Simulation summary

An In atom (bonded to 5 O and 1 H; to 5 O without the defect; 1.96 Å from the defect) at interstitial H (charge -1; as H on metal; nearest metals Zn at 1.6 Å, In at 2.0 Å, Ga at 2.9 Å, Ga at 3.1 Å and In at 3.3 Å) in low-density amorphous InGaZnO4 (5.24 g/cm³) was studied in r2SCAN meta-GGA (remark: such values missed their lab check, which had only other elements; a learned potential made the glass; usually not the lowest form at this charge), where its C_Q(¹¹⁵In) equals -84 MHz and its quadrupolar asymmetry parameter ηQ equals 0.54.